Calculated properties

Formula; Space group; Functional; Remark; Formation enthalpy [eV/atom]
Pb₂Sn₂Se₃Te₃; #8; rVV10; -; -0.3
Mg₁₄MoGa; #38; DFT (PBEsol); -; 0.1
TaWSe2Te2; P3m1; PBE+D3(BJ); -; -0.4
Li4TiS3O; Cmc21; RPBE; doubtful: it includes the strain energy of another functional's geometry; -1.5
Nb₂CAl; #166; LAK; doubtful: it includes the strain energy of another functional's geometry; -0.5
TiSSe; #8; DFT (r2SCAN); doubtful: it includes the strain energy of another functional's geometry; -1.4
HfZr3O8; P-4m2; revPBE; -; -3.2
Si2C3; R-3m; rev-vdW-DF2; doubtful: it includes the strain energy of another functional's geometry; 0.5